DFT results

Crystal  Case  Functional  Remark  Core-level Al 2p3/2 binding energy (from the vacuum level of the adsorbate-free surface, calibrated to one measured line) [eV]
clean α-Al$_{2}$O$_{3}$(0001) surface  surface Al atom (bonded to 3 O, and to N of the adsorbate; 0.5 Å above the adsorbate-free surface's top heavy atom) beside the adsorbed product of the step SiMe2(NMe2)2 → SiMe2(NMe2)* + NMe2*, surface coverage 0.73 nm⁻²  HSE06 ΔSCF on r2SCAN+rVV10 geometries  its lab check passed, but had no case like this; its calibration, in a metal, may not carry over; the product may have lower forms  77.07